Simulation summary

O12Sc6W in R-3 / HSE06 hybrid DFT / theoretical smallest direct gap: 4.870 eV
Hf4NbS8Te2 in P3m1 / HSE06 hybrid DFT / theoretical band gap: 0.00 eV
Pb7SiSn2 in Cm, at 2 GPa / SCAN+rVV10 / volume: 34.8 Å³ per atom
CoNi9Pd2 in P4/mmm / DFT (PBEsol) / density of states within about 0.4 eV of the Fermi level: 1.435 states/eV per atom / spin polarisation near the Fermi level: -63.56 % / largest spin moment on one atom: 1.788 μB
Ta5W4Al in P4/mmm / HSE06 hybrid DFT / density of states within about 0.2 eV of the Fermi level: 0.388 states/eV per atom
C2Cl6Se in P21/m, at 3 GPa / B3LYP / theoretical smallest direct gap: 2.785 eV
Cd2Al3GaTe8 in C2 / PET-OMAD-S (machine-learned potential) / lowest optical phonon at the zone centre (negative if imaginary): 35.02 cm⁻¹
CoFe2Pt3 in P2/m / PET-OMat-S (machine-learned potential) / shear modulus (Hill average): 87.03 GPa / Young's modulus (Hill average): 225.9 GPa / Poisson's ratio (Hill average): 0.298 / longitudinal speed of sound in a polycrystal: 4.473 km/s / transverse speed of sound in a polycrystal: 2.400 km/s / elastic Debye temperature: 332.3 K
Cu3Au-type Pt3Ti / rSCAN (remark: doubtful) / density of states within about 0.2 eV of the Fermi level: 0.394 states/eV per atom / mean Fermi velocity: 2.612 10⁵ m/s
Sb2U in Pnma / DFT (PBEsol) / net moment: 0.70 μB per atom
Rh7Li in Fm-3m / RPA@r2SCAN / energy of formation: -0.03 eV per atom
YPtSiGe in Amm2 / MACE-MPA-0 (machine-learned potential) / energy relative to the C2/m order: 24.66 meV/atom
Al3Ca2MgNi4 in P-4m2 / MACE-MPA-0 (machine-learned potential) / lowest optical phonon at the zone centre (negative if imaginary): 29.53 cm⁻¹
InSb in Pmna, -1.5% uniaxial strain along [001] / r2SCAN meta-GGA (remark: doubtful) / energy relative to the unstrained cell: 1.345 meV/atom
Bi2O6W in C2/m, -3% biaxial strain in the (100) plane / DFT (PBEsol) / hole mass (harmonic mean over directions): 1.974 m_e / energy relative to the unstrained cell: 22.04 meV/atom / mean in-plane stress, positive in tension: -8.453 GPa
K2SSb2Se3 in P1, at 8 GPa / r2SCAN meta-GGA / mean electron mass: 0.32 electron masses
NiPdZn10 in Imm2, +0.75% uniaxial strain along [010] / HSE06 hybrid DFT / density of states within about 0.4 eV of the Fermi level: 0.240 states/eV per atom / energy relative to the unstrained cell: 0.384 meV/atom / uniaxial stress, positive in tension: 0.929 GPa
μ-Nb6Co7 in R-3m, -1% uniaxial strain along [0001] / DFT (PBEsol) / net moment: 0.09 μB per atom
PPdRu in F-43m / DFT-LDA / density of states within about 0.2 eV of the Fermi level: 0.400 states/eV per atom / mean Fermi velocity: 7.111 10⁵ m/s
Mg2Se3TeZn2 in P3m1 / DFT (PBEsol) / lowest optical phonon at the zone centre (negative if imaginary): 31.85 cm⁻¹
inverse perovskite OSnSr3 / optB88-vdW / shear modulus (Hill average): 39.27 GPa / Young's modulus (Hill average): 93.21 GPa / elastic constant C11: 97.57 GPa / elastic constant C12: 25.61 GPa / elastic constant C44: 41.63 GPa / Poisson's ratio (Hill average): 0.187
GeMgO3 ilmenite, -1.5% uniaxial strain along [1-100], other dimensions held / AM05 / mean electron mass: 0.34 electron masses
LuZrSi2 in Amm2 / r2SCAN meta-GGA / bulk modulus: 122 GPa
InPd3 in Pm-3m, +3.6% biaxial strain in the (110) plane / DFT (PBEsol) / volume: 16.3 Å³ per atom